Simulation summary

Within r2SCAN with the gap of HSE06, with independent particles, YBi3O6 (Ia-3) is found to have a film's extinction coefficient k at 193 nm of 1.63 and a film's refractive index n at 193 nm of 2.64. monoclinic LaSbO (P2$_{1}$/m) was studied in r2SCAN, with independent particles, where its film's extinction coefficient k at 193 nm equals 1.52, its film's refractive index n at 193 nm equals 1.54 and its thickness for an optical density of 3 at 193 nm equals 71 nm. Within r2SCAN, with independent particles, Mn4BeB3 (Imm2) is found to have a film's extinction coefficient k at 193 nm of 1.92, a film's refractive index n at 193 nm of 1.87 and a thickness for an optical density of 3 at 193 nm of 55 nm. Within r2SCAN, with independent particles, tetragonal Ta-Bi compound Ta$_{3}$Bi (P4/nmm) is found to have a film's extinction coefficient k at 193 nm of 2.86, a film's refractive index n at 193 nm of 1.58 and a thickness for an optical density of 3 at 193 nm of 37 nm. monoclinic Ba(O$_{2}$)$_{3}$ (C2/c) was studied in r2SCAN with the gap of HSE06, with independent particles, where its film's extinction coefficient k at 193 nm equals 0.35 and its film's refractive index n at 193 nm equals 1.99. rhombohedral Ca$_{3}$MgZn$_{6}$N$_{6}$F$_{2}$ (R3m) was studied in r2SCAN with the gap of HSE06, with independent particles, where its film's extinction coefficient k at 193 nm equals 1.32 and its film's refractive index n at 193 nm equals 2.29. orthorhombic Y$_{2}$AlTeSeBr$_{3}$Cl$_{2}$ (Pcc2) was studied in r2SCAN with the gap of HSE06, with independent particles, where its film's extinction coefficient k at 193 nm equals 1.18 and its film's refractive index n at 193 nm equals 2.17. Al3Ti4Ta2NbO20 (Cm) was studied in r2SCAN with the gap of HSE06, with independent particles, where its film's extinction coefficient k at 193 nm equals 1.14 and its film's refractive index n at 193 nm equals 2.19.